Calculated properties

We ran optB86b-vdW on r2SCAN geometries on Cu migration by the vacancy mechanism in Ru2Al3 [I4/mmm] (on Al's site, paired with a vacancy of Al, rich limits set by the pure elements or spontaneous vacancies, ignoring other compounds) (remark: the same calculation in r2SCAN missed its lab check; an upper bound; diffusion in real samples may be far faster) and found that its activation energy of diffusion with equilibrium vacancies, Ru-rich is 2.66 eV and its activation energy of diffusion with equilibrium vacancies, Al-rich is 3.77 eV.

We ran DFT (r2SCAN) on Ag migration by the vacancy mechanism in RuTi [Pm-3m] (on Ru's site, paired with a vacancy of Ru, rich limits set by the pure elements or spontaneous vacancies, ignoring other compounds) (remark: this method missed its lab check; an upper bound; diffusion in real samples may be far faster) and found that its activation energy of diffusion with equilibrium vacancies, Ru-rich is 6.78 eV and its activation energy of diffusion with equilibrium vacancies, Ti-rich is 5.09 eV.

When vacancy-mediated migration of Li in V2AlC [P6_3/mmc, hexagonal] (on the Al sublattice, in a pair with one Al vacancy) is calculated with RPBE on r2SCAN geometries (remark: the same calculation in r2SCAN missed its lab check; diffusion in real samples may be far faster), the Q with thermal equilibrium vacancies (relative to bulk Al) is 3.56 eV.

We ran DFT (r2SCAN) on Mn migration by the vacancy mechanism in Mo3Si [Pm-3n] (on Mo's site, paired with a vacancy of Mo, rich limits set by the pure elements or spontaneous vacancies, ignoring other compounds) (remark: this method missed its lab check; an upper bound; diffusion in real samples may be far faster) and found that its activation energy of diffusion with equilibrium vacancies, Mo-rich is 4.77 eV and its activation energy of diffusion with equilibrium vacancies, Si-rich is 4.33 eV.